Computed values

Compound  Space group  experimental value  Theory  Remark  Formation enthalpy [eV atom⁻¹]
Mg2Zn3SSe4  Imm2  -  HSE06  -  -1.10
BiPTe3  C2/m  -  rev-vdW-DF2  -  0.00
VMo4Si3  I4/mcm  -  HSE06  doubtful: it includes the strain energy of another functional's geometry  -0.49
Pd6In5Sn3  Cm  -  PET-OMAD-S (machine-learned potential)  -  -0.42
PtAu3In2  C2/m  -  OFR2  doubtful: it includes the strain energy of another functional's geometry  -0.23
YAu2In  P63/mmc  -  SOGGA  doubtful: it includes the strain energy of another functional's geometry  -0.70
Zr5Te6  P-3m1  -  SG4  doubtful: it includes the strain energy of another functional's geometry  -0.96
CuGaAl  P4/nmm  -  GAM  doubtful: it includes the strain energy of another functional's geometry  0.19
MgTiIrPt  I-4m2  -  HSE06  doubtful: it includes the strain energy of another functional's geometry  -0.96
C14N2H6SeS  P1  -  vdW-DF3-opt2  -  0.08
iridium monoboride (IrB)  Pnma  -  PBEsol  -  -0.21
distrontium divanadate (Sr2V2O7)  C2/m  -  mBEEF  doubtful: it includes the strain energy of another functional's geometry  -3.05
Co6PdNi  P3m1  -  BEEF-vdW  doubtful: it includes the strain energy of another functional's geometry  0.07
SnSiO4  I4_1md  -  LDA  doubtful: it includes the strain energy of another functional's geometry  -2.44
calcium molybdenum oxide (CaMoO4)  I4_1/amd  CaMoO4 (I41/a): formation enthalpy -369.5 kcal/mol (298 K)  r²SCAN  -  -2.71
V3Mo5N8  P-6m2  -  HSE06  -  -0.68
CsRb3Br4F4  Amm2  -  r²SCAN+D4  -  -2.05
Co2ZnGe  P4/mmm  -  HSE06  doubtful: it includes the strain energy of another functional's geometry  0.16
NaLi3Au4Br8  R-3m  -  PBEsol+D3  doubtful: it relaxed to a cell whose proportions differ from the given one's by over 8%  -0.95
BaSrBi2Cu2S6  Amm2  -  r²SCAN  -  -1.07
sodium yttrium chloride (Na3YCl6)  R-3  -  PET-MAD-S 1.6+D3(BJ) (machine-learned potential)  -  -2.38
titanium orthosilicate (TiSiO4)  P2_1/c  -  optPBE-vdW  doubtful: it includes the strain energy of another functional's geometry  -2.95
BaAlSnH  P3m1  -  vdW-DF-cx  doubtful: it includes the strain energy of another functional's geometry  -0.57
Na3Sr3As2Sb  P-62m  -  HSE06  -  -0.96
Zn2SSe  Pmc2_1  -  WC  -  -0.74
IrPTe  P2_1/c  -  r²SCAN  -  -0.60
Cs4RhO4  I4/m  -  MACE-MPA-0 (machine-learned potential)  not the ground state  -1.20
Zn4Cd2SnO8  I4/mmm  -  PBEsol  -  -1.28
La4PtNiPd2  Pmm2  -  r²SCAN  -  -0.81
Ag5Cu4  Fmmm  -  PBEsol  -  0.04
Ag5In2Sn2  P-1  -  PET-OMAD-S (machine-learned potential)  -  0.01
BeZn2CdSeTe3  Cm  -  r²SCAN+rVV10  doubtful: it includes the strain energy of another functional's geometry  -0.52